bare α-quartz SiO2(0001) with a siloxane-bridged termination, band of the symmetric Si-C stretch of CH3 bonded to Si (mixed with the motion of the slab's own bonds; one mode per cell) at the reacting site after the step SiMe3(NMe2) → SiMe3* + NMe2*, 1.4 nm² per periodic cell; rev-vdW-DF2 (remark: the product may have lower forms); mean length of the stretching bonds 1.871 Å